## orthorhombic AsGaIn₂Sb₂ (#31)
DFT (PBEsol) results
V/N: 30.4 A^3/atom

## tetragonal Cl₄Hf₂SSe (#123)
PET-MAD-S 1.6 (machine-learned potential) results
elastic constant C44: 22.04 GPa

## VReS4, sheet, +3% uniaxial strain along a shortest lattice vector
DFT (PBE) results
in-plane strain perpendicular to the loading direction: -0.735 %

## monoclinic Al₃Ga₃In₂N₈ (#6)
PET-OMAD-S (machine-learned potential) results
bulk modulus B: 170 GPa